We ran PBEsol on Ga2Al4N5P (space group P3m1, No. 156) and found that its R(589 nm) is 14.60 %, its real part of the complex refractive index at 589 nm is 2.226, its extinction coefficient at 589 nm is 0.139, its real part of the complex refractive index at 193 nm is 2.441 and its extinction coefficient at 193 nm is 1.518. When Ru3Co2Al5 (space group R-3m, No. 166) (at 3 GPa) is calculated with r2SCAN, the R(589 nm) is 40.89 %, the real part of the complex refractive index at 589 nm is 2.914, the extinction coefficient at 589 nm is 2.097, the real part of the complex refractive index at 193 nm is 2.493 and the extinction coefficient at 193 nm is 1.428.